First-principles data

When Ba2 I6 Sr1 (No. 189) is calculated with r²SCAN, the bandgap (r2SCAN, SOC not included) is 3.24 eV.